Task: estimate the HSE06 on r2SCAN geometries result for an O atom (bonded to 2 In and 1 Zn; 3.87 Å from the defect) at an O vacancy (charge 0; the missing O was bonded to 3 In; nearest metals In at 1.8 Å, In at 2.3 Å, In at 2.3 Å, Ga at 3.6 Å and Zn at 3.6 Å) in InGaZnO4 (amorphous, low density, 5.53 g/cm³) (remark: such values missed their lab check; a learned potential made the glass).
Answer: oxygen-17 quadrupolar coupling C_Q 3.87 MHz